DFT results

Compound & System & Theory & Remark & Shortest N_ads–Hf_surf bond distance [Å] & Shortest N_ads–O_surf bond distance [Å] \\
\hline
N adatom on clean m-HfO2(-111) & adsorbate density 0.76 nm^-2 & r²SCAN+rVV10 & a bond of the surface opens & 2.07 & 1.31 \\